Computed values

At the DFT-HSE06 level, the BeSnAsP (0 0 1) surface in Cc (top layer a half layer of AsP, then BeSn, from the bulk band edges) shows an electron affinity of 4.11 eV.
According to r2SCAN+rVV10, In2S5 in C2/c has a layer thickness between outermost nuclei of 14.60 Å, a layer strain when freed of 0.0 %, a layer spacing in the crystal of 16.90 Å and a shortest contact between layers of 3.09 Å.
At the DFT-r2SCAN level, Al2Ge2O7 in C2/c shows an energy above hull of 28 meV/atom, a cohesive energy of 5.64 eV/atom and a density of 4.10 g/cm³.
According to r2SCAN+rVV10 with HSE06 band edges, substitutional F on the Te site in Rb2Te3 in Pnma (on the 4c site with fractional coordinates (0.24, 0.25, 0.78)) has a transition level above valence band (0/-1) of 0.66 eV and a transition level below conduction band (0/-1) of 0.72 eV.
At the r2SCAN with HSE06 band edges level, H in an interstitial position in IrSbTe in P213 shows a transition level above valence band (+1/0) of 1.23 eV and a transition level below conduction band (+1/0) of 0.03 eV.
According to DFT-r2SCAN, the ZrTiNi2Cu2Al2 (1 0 0) surface in P-4m2 (top layer TiNiCuAl, then ZrNiCuAl and, on the other side, top layer ZrNiCuAl, then TiNiCuAl) has a mean surface energy of 1.95 J/m² and a mean tensile surface stress averaged over directions of 2.4 N/m.
According to r2SCAN+rVV10, the Cu2GaAlTe4 (1 0 1) surface in I-42m (top layer a half layer of Ga, then Te) has a tensile surface stress averaged over directions of 1.1 N/m.
According to DFT-HSE06, the N–vacancy complex (N_O–V_O) in A-type La2O3 (remark: N_O–v_O(+6) has rearranged away from the named sites; N_O–v_O(+6) may not be converged; N_O(+4) may not be converged; a level of N_O–v_O may be missing) has a binding energy (positive if they attract) (N_O(+4) + v_O(+2) → N_O–v_O(+6)) of -0.58 eV.